Calculated properties

## decomposition step of surface-bound cyclic CH(CH2CH3)CH2CH2CH2CH2 to cyclic C(CH2CH3)CH2CH2CH2CH2 plus adsorbed H on Ru(10-11)
optB88-vdW//rev-vdW-DF2 results
remark: not checked against measurements
ΔE_r (each adsorbed species calculated separately): 0.05 eV